compound; system; theory; largest C–Fe–I bond angle [°]
gaseous FeI(CO)4⁺; singlet, cation of: tetracarbonyliodoiron; ωB97X-D3(BJ); 158